Calculated properties

compound & system & theory & remark & work function [eV] \\
\hline
In2ZnS4 & 2D slab, -1.2% biaxial strain in its plane & PBE & doubtful & 4.3 \\
VS2 & sheet, -1.2% biaxial strain in its plane & HSE06 & doubtful: this k-mesh is coarse for a metal & 5.3 \\
Ni2PClBr2 & 2D slab, +1.5% uniaxial strain in its plane, at right angles to a shortest lattice vector & PBEsol & doubtful & 5.6 \\
AlGaMnS4 & 2D slab, +3% uniaxial strain in its plane, at right angles to a shortest lattice vector & PBEsol & doubtful & 3.8 \\
ordered Hf0.5Zr0.5SeTe & 2D slab & PBE & - & 5.0 \\
SnZrSe4 & 2D slab, on the lattice of ZrTiSe4 & PBEsol & - & 5.4 \\
GeGa2Te4 & 2D slab & r²SCAN & doubtful & 4.9 \\
NiO & 2D slab, -1.6% uniaxial strain in its plane, at right angles to a shortest lattice vector & PBE & - & 4.9 \\